Simulation summary

We ran PBEsol on half-Heusler TiCoSb [F-43m] (at 2 GPa) and found that its average electron effective mass is 2.04 m_0.
Experiment gives unstrained CaFe2O4 (Pnma) an ordered moment of 4 μB (for Fe, 4.2 K). We ran PBEsol on monocalcium ferrite (CaFe2O4) [Cmcm] (+1% axial strain in the [001] direction) and found that its density of states within about 0.4 eV of the Fermi energy is 0.673 states/eV per atom, its spin polarization around the Fermi energy is -31.43 %, its max. atomic spin moment m_s is 3.178 Bohr magnetons, its total energy per atom referenced to zero strain is 0.383 meV per atom and its longitudinal stress in uniaxial tension (+) or compression (−) is 1.932 GPa.
We ran PBE on a sheet of Hf2Pt2Se3S5 (+1.5% biaxial strain in its plane) and found that its ionisation energy is 5.77 eV.
When Cd2Cu3Co3N2 [P-4m2] is calculated with PBE, the theoretical bandgap is 0.00 eV.